DFT results

Y3GeC (Pm-3m); PBEsol+SOC; average DOS within approximately ±0.2 eV of the Fermi level: 0.441 states/eV per atom